Computed values

Formula & Symmetry & Functional & Atomic volume [Å³/atom] \\
\hline
As3 Ba1 Cu1 Si2 & P-62m & DFT-r2SCAN & 25.7 \\
Al2 O6 Te1 & P4$_2$/mnm & DFT-r2SCAN & 9.6 \\
HgTiMoO6 & Cm & r²SCAN+D4 & 12.8 \\
ScTiGe & I4/mmm & DFT-r2SCAN & 18.7 \\